* attack by H2O2, with retention of its O–O bond, that ruptures the Ge–O bond of a GeH(SiH3)2-OH cluster representing SiGe in aqueous medium, 3 further explicit waters, etchant at 1 mol/L, direct path with no adduct: PBE0-D3(BJ)/SMD//B3LYP-D4 (remark: this method missed its lab check; the change with temperature is unreliable) log10 of the Eyring rate per bond in s⁻¹ (80 °C, 1 mol/L of etchant) -0.8
* bare Ru(0001), band of the umbrella of CH3 bonded to three Ru (one mode per cell) at the reacting site after the step SiMe3* → SiMe2* + Me* (earlier: SiMe3(NMe2) dissociates at its bond to NMe2), 1.0 nm² cell: GGA-PBEsol (remark: not checked against measurements; the product may have lower forms) infrared intensity (per cell, field normal to the surface) 11 km/mol
* OH-terminated α-cristobalite SiO2(101) with 4.9 single Si-OH groups per nm², band of the bend of OH bonded to Hf and Ta (mixed with the Ta-O stretch of OH bonded to Ta; bend of OH bonded to Ta; the higher in wavenumber of 2 such; 2 modes per cell) at the reacting site after the step Ta-O-H* + HfCl4 → Ta-O-HfCl3* + HCl (earlier: TaCl5 binds at O-H and loses Cl as HCl, then H2O replaces the grafted group's Cl with OH, releasing HCl (four times)), 1.6 nm² cell: rev-vdW-DF2 (remark: such values missed their lab check in r2SCAN+rVV10; the product may have lower forms) harmonic wavenumber (intensity-weighted mean) 775 cm-1
* Al(CH3O)I(ads) → Al(CH3O)(ads) + I(ads) on Al-terminated D023-ZrAl3(110): harmonic transition-state theory on optB88-vdW//rev-vdW-DF2 (remark: the same calculation in rev-vdW-DF2 missed its lab check on barriers) log10 of the forward rate constant in s⁻¹ (200 °C) 7.6, log10 of the forward rate constant in s⁻¹ (300 °C) 8.4, log10 of the forward rate constant in s⁻¹ (400 °C) 9.0, log10 of the backward rate constant in s⁻¹ (300 °C, per site at unit coverages) 11.7
* β-Ga2O3 (C2/m), Li on Ga's site next to Ti on Ga's site, charge 0, spin 1/2, on the Ga site with 4 O at a mean 1.84 Å and the Ga site with 6 O at a mean 2.00 Å, about C1 symmetry, nucleus: Ga with 4 O at 1.83 to 1.86 Å, 3.31 Å from the atom with the most spin: HSE (remark: the isotropic part lacks core polarization) isotropic ⁶⁹Ga hyperfine coupling a -15.4 MHz, axial ⁶⁹Ga hyperfine coupling b (A∥ = a + 2b) 0.50 MHz
* adsorbate-free β-phase Mo2N(001), ordered monolayer of the amine C6H7N (R-NH2 → RNH2*, R = phenyl), 3.69 molecules per nm², 2 per cell: r2SCAN+rVV10 on rev-vdW-DF2 geometries (remark: this kind of calculation missed its lab check; r2SCAN+rVV10's magnetism here may be an artefact; such changes were mostly too negative; a ring has leant over, and binds through its carbons) change in work function on coating -1.26 eV
* Ga-Zn-O in the amorphous phase (Ga:Zn at. ratio 1:5), Zn atom (bonded to 4 O at 1.92 to 2.06 Å), defect-free, quenched sample 3: r2SCAN with semicore states (remark: such values missed their lab check; a learned potential made the glass) quadrupole coupling C_Q of ⁶⁷Zn -23.2 MHz
* gaseous InMe2(OSiMe3), name: dimethyl(trimethylsiloxo)indium: binary-encounter-Bethe (BEB) theory on Hartree-Fock orbitals with an ωB97M-V threshold (remark: this method missed its lab check) peak total electron-impact ionization cross section 23.5 Å²